crystal & space group & case & method & formation energy per atom [eV atom⁻¹] & experiment \\
\hline
LaF & I41/amd & - & r2SCAN+rVV10 & -2.96 & - \\
tetragonal barium lanthanum vanadium oxide BaLaV₂O₆ & P4₂/mmc & - & r2SCAN+U & -3.08 & - \\
MnGe2 & P4/mmm & no spin & DFT-r2SCAN & 0.19 & - \\
triclinic calcium tantalum telluride Ca₂TaTe₄ & P1 & - & DFT-r2SCAN & -1.24 & - \\
rhombohedral scandium oxide (Sc₂O₃) & R3̄c & nonmagnetic calculation & r2SCAN+U & -3.91 & Sc2O3 (cubic, Ia-3): formation enthalpy = -1908 kJ/mol (298 K) \\
triclinic gold tungsten selenide AuWSe₃ & P1̄ & - & r2SCAN+rVV10 & -0.36 & - \\
rhombohedral antimony arsenide (SbAs) & R3̄m & - & r2SCAN+rVV10 & 0.00 & - \\
AgAlS2 & P-4m2 & - & DFT-r2SCAN & -0.88 & - \\
cubic intermetallic Fe₃Rh₄In & Im3̄m & - & DFT-r2SCAN & -0.26 & - \\
orthorhombic iron scandium oxide FeSc₃O₆ & Ibca & - & r2SCAN+U & -3.35 & - \\
NdTi5Sb & I4mm & - & DFT-r2SCAN & -0.14 & - \\
tetragonal lithium silver fluoride Li₂AgF₆ & P4₂/mnm & - & PBE0 & -1.79 & - \\
rhombohedral nickel germanide NiGe₃ & R3̄m & - & DFT-r2SCAN & -0.07 & - \\
orthorhombic LiZn₂CoMn₂O₈ & Cmc2₁ & - & r2SCAN+U & -1.78 & - \\
trigonal copper germanide CuGe₃ & P3̄m1 & - & DFT-r2SCAN & 0.02 & - \\
tetragonal radium telluride RaTe₃ & P4₂/ncm & - & r2SCAN+rVV10 & -0.99 & - \\